Computed values

1. nickel monoboride (space group #63), +2.25% shear, axes [100] and [010]: MACE-MPA-0 (machine-learned potential) (remark: without LO-TO splitting) highest optical phonon frequency at Γ 694 cm^-1
2. Sc8Zr2LiZn (space group I4/mmm): DFT (PBEsol) (remark: without LO-TO splitting) highest optical phonon frequency at Γ 373 cm^-1
3. BaCuAs (space group P-6m2), on the lattice of BaPdAs: DFT (r2SCAN) (remark: without LO-TO splitting) highest optical phonon frequency at Γ 160 cm^-1
4. MgY2Ag (space group #225): DFT (LDA) (remark: without LO-TO splitting) highest optical phonon frequency at Γ 237 cm^-1
5. KBiSSe (space group #160): DFT (r2SCAN) (remark: without LO-TO splitting) highest optical phonon frequency at Γ 226 cm^-1
6. Ta8Si3C (space group #89): DFT (r2SCAN) (remark: without LO-TO splitting) highest optical phonon frequency at Γ 473 cm^-1
7. V2Au (space group #12), -2.4% uniaxial deformation along [001]: DFT (r2SCAN) (remark: without LO-TO splitting) highest optical phonon frequency at Γ 309 cm^-1
8. PdPt2Sb2 (space group #166), -2% uniaxial deformation along [1-100]: DFT (r2SCAN) (remark: without LO-TO splitting) highest optical phonon frequency at Γ 178 cm^-1